{"formula": "V2O5 (vanadium pentoxide)", "sg": "P4/n, no. 85", "experiment": "V2O5 (Pmmn): density 3.357 g/cm³", "xc": "r2SCAN+U", "calculated density [g/cm3]": 3.41}
{"formula": "Y4N2Te3", "sg": "C2/m, no. 12", "xc": "r2SCAN meta-GGA", "calculated density [g/cm3]": 5.37, "decomposition energy ΔE_d (compound minus competing phases) [meV atom⁻¹]": 39, "E_coh per atom [eV atom⁻¹]": 5.44}
{"formula": "bismuthinite (bismuth sulfide)", "experiment": "density 6.78 g/cm³ (bismuthinite, natural mineral)", "xc": "vdW-DF-cx", "calculated density [g/cm3]": 7.02, "decomposition energy ΔE_d (compound minus competing phases) [meV atom⁻¹]": -70}
{"formula": "Mg14SnTe16 (magnesium tin telluride)", "sg": "Cm, no. 8", "xc": "r2SCAN+rVV10", "calculated density [g/cm3]": 3.96, "decomposition energy ΔE_d (compound minus competing phases) [meV atom⁻¹]": 45, "E_coh per atom [eV atom⁻¹]": 3.13}